Computed values

Compound, Case, Theory, Remark, Reactant adsorption energy (negative if bound) [eV], Energy change on forming the product from the separated reactants [eV]
"Si(100)-(2×1), with one F on each dimer atom", "etch step (*Si)2(*SiF)SiF + ClF(g) → (*Si)(*SiF)SiF2 + *SiCl (ClF breaking the Si-Si back bond), 1.18 nm² cell", r2SCAN+rVV10, not checked against measurements, -0.32, -4.05